At the transition-state theory on r2SCAN+rVV10 level, tris(cyclopentadienyl)lanthanum adsorbed on a full inhibitor layer of butanethiol (bound by BuSH + OH* → C4H9S* + H2O; 3.3 per nm²) on amorphous HfO2 with 6.7 OH per nm² (1.19 nm² cell) (remark: not checked against measurements; one patch of a glass that a learned potential made; with estimated vibrations) shows a Arrhenius activation energy of molecular desorption (250 °C) of 1.20 eV, a log10 of the prefactor of molecular desorption in s⁻¹ (250 °C) of 19.1, a log10 of the rate constant of molecular desorption in s⁻¹ (150 °C) of 4.8, a log10 of the rate constant of molecular desorption in s⁻¹ (250 °C) of 7.5 and a log10 of the rate constant of molecular desorption in s⁻¹ (350 °C) of 9.4.

According to r2SCAN+rVV10, the reaction HfCl4 → HfCl3* + Cl* at a full inhibitor layer of 1-hexene (bound by BuCHCH2 → C6H11* + ½ H2; 4.4 per nm²) on bare Ru(0001) (1.57 nm² cell) (remark: not checked against measurements; the inhibitors move aside, over an unknown barrier; the top may be a constrained point on the way into the layer) has a transition-state energy (relative to the separated reactants) of 0.53 eV and a shift of the transition-state energy by the inhibitor (inhibited less uninhibited surface, each at its best site) of 3.35 eV.

At the transition-state theory on r2SCAN+rVV10 level, the reaction Mo(CO)3(cht·H)* + H2 → Mo(CO)2(cht·H)(H2)* + CO on amorphous WO3 with 4.1 OH per nm² (a model of tungsten's native oxide), carrying the product of O-H* + Mo(cht)(CO)3 → O-Mo(CO)3(cht·H)* (supercell area 1.46 nm², p_gas = 10 Pa) (remark: not checked against measurements; one patch of a glass that a learned potential made; the precursor's own reaction is doubtful; with estimated vibrations) shows a log10 of the net rate per site in s⁻¹, ignoring competing reactions (150 °C) of -12.7, a log10 of the net rate per site in s⁻¹, ignoring competing reactions (250 °C) of -9.4, a log10 of the net rate per site in s⁻¹, ignoring competing reactions (350 °C) of -7.2 and a log10 of the net rate per site in s⁻¹, ignoring competing reactions (450 °C) of -5.5.

At the transition-state theory on optB88-vdW//r2SCAN+rVV10 level, tetrakis(dimethylamido)molybdenum adsorbed on a full inhibitor layer of bis(dimethylamino)dimethylsilane (bound by SiMe2(NMe2)2 + H* → SiC4H12N* + C2H7N; 2.1 per nm²) on amorphous SiO2 surface bearing 4.1 OH groups per nm² (supercell area 1.45 nm², p_gas = 10 Pa) (remark: not checked against measurements; one patch of a glass that a learned potential made; the slab has a lower form; with estimated vibrations) shows a log10 of the equilibrium fractional coverage by the intact molecule, ignoring reactions (250 °C) of -7.0.

According to r2SCAN+rVV10, the reaction MoO2(acac)2 → C10H13MoO6* + H* (by C-H scission; MoO2(acac)2 = bis(acetylacetonato)dioxomolybdenum) at a full inhibitor layer of acetylacetone (enol) (bound by Hacac → C5H7O2* + ½ H2; 2.7 per nm²) on clean tungsten (110) surface (1.48 nm² surface unit cell) has a Bader charge of the reacting W atom at the transition state of 0.28 e, a Bader charge of the reacting C atom at the transition state of -0.22 e and a Bader charge of the reacting H atom at the transition state of -0.21 e.

At the transition-state theory on optB88-vdW//r2SCAN+rVV10 level, the reaction Ge-H* + RuCp2 → Ge-Ru(C5H5)* + CpH (RuCp2 = bis(cyclopentadienyl)ruthenium) on hydrogen-passivated Si0.5Ge0.5(100)-(2×1) surface with a single H on every dimer atom (supercell area 1.22 nm², p_gas = 10 Pa) (remark: r2SCAN+rVV10 missed its lab check on sticking probabilities; one random arrangement of the alloy; with estimated vibrations) shows a log10 of the rate constant of the reaction from the adsorbed state in s⁻¹ (250 °C) of -2.2.

According to transition-state theory on r2SCAN+rVV10, the reaction [C2H4S2]H* + Ru(EtCp)2 → [C2H4S2]Ru(EtCp)* + EtCpH (Ru(EtCp)2 = bis(ethylcyclopentadienyl)ruthenium) at a full inhibitor layer of 1,2-ethanedithiol (bound by ethanedithiol → C2H5S2* + ½ H2; 3.4 per nm²) on bare TiN(100) (1.78 nm² cell, gas at 10 Pa) (remark: not checked against measurements; an unconfirmed saddle; other bonds change too; the reference layer relaxed to a lower form; with estimated vibrations) has a Arrhenius activation energy of the reaction from the adsorbed state (250 °C) of 2.42 eV, a log10 of the prefactor of the reaction from the adsorbed state in s⁻¹ (250 °C) of 13.5, a log10 of the rate constant of the reaction from the adsorbed state in s⁻¹ (250 °C) of -9.8, a log10 of the reverse rate constant in s⁻¹ (250 °C) of 1.3 and a log10 of the reaction probability per collision (250 °C) of -20.8.

At the transition-state theory on r2SCAN+rVV10 level, the reaction [C4H9S]* + MoCl5 → Cl* + [C4H9S]MoCl4 at a full inhibitor layer of butanethiol (bound by BuSH + OH* → C4H9S* + H2O; 5.7 per nm²) on OH-covered wurtzite CoO(0001) (5.7 bridging OH/nm²) as a model for the native oxide on Co (supercell area 1.40 nm², p_gas = 10 Pa) (remark: not checked against measurements; from a constrained structure, not a true saddle; in the adsorbed product the ligand only bridges to the surface; its electronic state is in doubt; other bonds change too; the top may be a constrained point on the way into the layer; with estimated vibrations) shows a log10 of the reverse rate constant in s⁻¹ (400 °C) of 7.0.